1. La2Li3AlGe4 in No. 115: DFT (PBEsol) density of states within about 0.2 eV of the Fermi level 0.117 states/eV per atom